Simulation summary

## MnTlBrCl2 in P4/mmm, tetragonal
r2SCAN+U+rVV10 shifted to the HSE06 gap results
direct absorption onset at α = 1 μm⁻¹: 4.84 eV
calculated onset energy in excess of the band gap E_g: 0.24 eV
direct absorption onset at α = 10 μm⁻¹: 5.11 eV
direct-transition absorption coefficient α(589 nm): 0.00 per μm
theoretical maximum power conversion efficiency of a 0.5 μm thick solar cell from direct absorption: 0.0 %

## Pt7MgSr2P3 in I-4m2, tetragonal
DFT (r2SCAN) results
formation energy per atom: -0.98 eV atom⁻¹

## CsRb(NO3)2 in C2/c
hybrid DFT (HSE06) results
calculated direct band gap: 5.20 eV
calculated energy gap including spin-orbit interaction: 5.20 eV

## Ti5CuS10 in P-1, triclinic
DFT (r2SCAN) results
ρλ figure of merit along the worst transport axis: 68.6 ×10⁻¹⁶ Ω m²

## Ca2SrF7 in Cm, monoclinic
hybrid DFT (HSE06) results
calculated electronic band gap: 2.85 eV

## Pu2LiRb3Se6 in C2/m, monoclinic
r2SCAN+rVV10 results
normalized first moment of the occupied Se 4p projected density of states about the VBM: -1.63 eV

## Zr6Tl4CCl18 in C2/m, monoclinic
r2SCAN+rVV10 results
calculated electronic band gap: 1.42 eV

## BiPdNb in I4/mmm, tetragonal
DFT (r2SCAN) results
Nb 4d electron count per atom (filled states): 4.3
mean energy of the filled niobium 4d states measured from the Fermi level: -2.18 eV
Pd 4d electron count per atom (filled states): 9.2
mean energy of the filled palladium 4d states measured from the Fermi level: -3.39 eV
Bi 6s electron count per atom (filled states): 1.7
mean energy of the filled bismuth 6s states measured from the Fermi level: -11.03 eV

## Sr4CaH10 in R-3m
DFT (r2SCAN) results
formation energy relative to the convex hull: 36 meV atom⁻¹
cohesive energy of the solid: 2.80 eV atom⁻¹
density ρ: 2.77 g cm⁻³

## ZrTiBi4 in I422
r2SCAN+rVV10 results
remark: metallic, and in good metals electrons carry most of the heat
bulk-to-shear modulus ratio: 2.10
speed of sound (longitudinal): 3.54 km s⁻¹
speed of sound (transverse waves): 1.91 km s⁻¹
v_m: 2.13 km s⁻¹
T_Debye: 217 K
glass limit of κ_lat: 0.48 W/mK

## Sr2Au7Bi in P-4m2
DFT (r2SCAN) results
ratio of absorption cross-section to particle volume for a small sphere suspended in water at wavelengths of 400 to 700 nm: 27 μm²/μm³
ratio of absorption cross-section to particle volume for a small sphere suspended in water at wavelengths of 700 to 1350 nm: 5.2 μm²/μm³

## Mn3Li2TeO8 in C2/c, monoclinic
r2SCAN+U results
maximum sphere-projected spin moment: 4.14 μ_B
average spin splitting in the highest 1 eV of occupied states: 0.079 eV
average spin splitting in the lowest 1 eV of unoccupied states: 0.088 eV
relative energy of the lowest-lying non-altermagnetic spin structure (lowest altermagnet taken as zero): 1.2 meV per magnetic atom

## Ga2GeV12S24 in Imm2
DFT (r2SCAN) results
volume per atom: 17.7 Å3/atom

## Ga4Pt2CaBa in Amm2, orthorhombic
DFT (r2SCAN) results
electronic density of states N(E_F) with SO coupling: 0.41 per eV per atom

## PdCuSe3 in P21/m, monoclinic
DFT (r2SCAN) results
EFG tensor eigenvalue V_zz for Cu: -1.74 ×10²¹ V/m²
electric field gradient asymmetry η at the copper nucleus: 0.68
Cu quadrupolar coupling constant C_Q (absolute value): 9.23 MHz
highest-frequency Cu NQR line: 4.96 MHz

## Al4Cu3Ni in P4/mmm, tetragonal
DFT (r2SCAN) results
CIE L*: 86
a* (CIELAB colour): -2
CIELAB b*: 1
C*_ab: 2

## Ag4KF7 in Cm, monoclinic
DFT (r2SCAN) results
Ag–F nearest-neighbor distance: 2.09 angstrom
K–F nearest-neighbor distance: 2.64 angstrom

## In5Sr2Ba5 in R-3m, rhombohedral
DFT (r2SCAN) results
EFG tensor eigenvalue V_zz for Sr: -1.55 ×10²¹ V/m²
electric field gradient asymmetry η at the strontium nucleus: 0.00
Sr quadrupolar coupling constant C_Q (absolute value): 11.4 MHz
highest-frequency Sr NQR line: 1.91 MHz

## NaLaFeO4 in I4mm
r2SCAN+U results
total magnetic moment per atom: 0.57 μ_B/atom

## Co3Fe5 in R-3m, rhombohedral
DFT (r2SCAN) results
reflectivity for light of wavelength 450 nm: 52 %
reflectivity for light of wavelength 550 nm: 54 %
reflectivity for light of wavelength 633 nm: 55 %
reflectivity for light of wavelength 650 nm: 55 %

## Hg2K2Te2Se in C2/m, monoclinic
r2SCAN+rVV10 results
calculated smallest direct gap including spin–orbit coupling (SOC): 0.83 eV

## InAu3Sb2 in I4/mmm, tetragonal
DFT (r2SCAN) results
CIE L*: 93
a* (CIELAB colour): 0.00
CIELAB b*: 1
C*_ab: 1

## MgTl6Br8 in Fm-3m, cubic
r2SCAN+rVV10 results
average Bader charge of Tl: 0.68 e
average Bader charge of Mg: 1.72 e
average Bader charge of Br: -0.72 e

## AgPd2As in P4/mmm, tetragonal
DFT (r2SCAN) results
real part of the relative permittivity at 633 nm: -10
absorptive part ε_2 of the complex permittivity for 633 nm light: 19

## Co3Ti2Si2 in R3m, rhombohedral
DFT (r2SCAN) results
K_0: 200 GPa

## Y2CaF8 in Fmm2, orthorhombic
DFT (r2SCAN) results
remark: elastically unstable
elastic stiffness C44: 11.6 GPa
elastic stiffness C55: -12.0 GPa
elastic stiffness C66: 36.7 GPa

## C9H14ClNO4 in P-1
r2SCAN+rVV10 results
formation energy per atom: -0.17 eV atom⁻¹

## NiPdS4 in C2/c
r2SCAN+rVV10 results
EFG tensor eigenvalue V_zz for Ni: -15.3 ×10²¹ V/m²
electric field gradient asymmetry η at the nickel nucleus: 0.18
Ni quadrupolar coupling constant C_Q (absolute value): 59.8 MHz
highest-frequency Ni NQR line: 30.1 MHz

## UMgNa2Se4 in P2/m, monoclinic
r2SCAN+rVV10 shifted to the HSE06 gap results
long-wavelength refractive index: 2.28
clamped-ion dielectric permittivity ε(∞): 5.18
index of refraction n for 589 nm light: 2.40
birefringence Δn at long wavelengths: 0.184
589 nm birefringence: 0.283
direct absorption onset at α = 1 μm⁻¹: 2.73 eV

## Na6CdCl8 in Fm-3m
DFT (r2SCAN) results
bulk-to-shear modulus ratio: 1.62
speed of sound (longitudinal): 4.08 km s⁻¹
speed of sound (transverse waves): 2.38 km s⁻¹
v_m: 2.64 km s⁻¹
T_Debye: 274 K
glass limit of κ_lat: 0.60 W/mK

## ZrCoCuIn in F-43m
DFT (r2SCAN) results
reflection dip wavelength λ_dip: 450 nm
dip reflectance: 41 %

## C18H14ClF3O2 in P21
r2SCAN + SOC results
valence-band spin-splitting energy: 0.00 meV
conduction-band spin splitting Δ_c: 0.00 meV